Calculated properties

With GGA-PBEsol, we obtain for the (010) surface of Ta2NbCN2 (Amm2, orthorhombic) (film thickness 18.3 Å) a surface energy of 3.6 J/m².
With GGA-PBEsol, we obtain for the (010) surface of Nb4As3P (Cm) (8.5 Å film) a density of states within about 0.2 eV of the Fermi level of 0.666 states/eV per atom.